Compound & Space group & Theory & Remark & Result \\
\hline
rhombohedral HgZn₃SeTe₃ & No. 160 & hybrid DFT (HSE06) & - & calculated energy band gap 0.72 eV \\
rhombohedral KSbF₆ & No. 148 & SevenNet-0 (machine-learned potential) & - & frequency of the lowest Γ-point optical mode (negative values denote imaginary frequencies) 34.82 1/cm \\
tetragonal TaRu₅Si₄ & No. 123 & PET-MAD-S 1.6 (machine-learned potential) & without LO-TO splitting & highest phonon wavenumber at q = 0 (without LO–TO splitting) 433 1/cm \\
Mg2HgP2 & P3m1 & TASK & - & calculated energy band gap 1.23 eV \\